Calculated properties

At the DFT (PBEsol) level, SiGa (Amm2) shows a crystal density of 4.966 g/cm³, a mean nearest-neighbour (NN) spacing of 2.522 Å, a length of lattice vector a of 2.707 Å, a b lattice parameter of 10.21 Å, a c of 9.465 Å and an average first-shell bond length around the Ga site of 2.692 Å.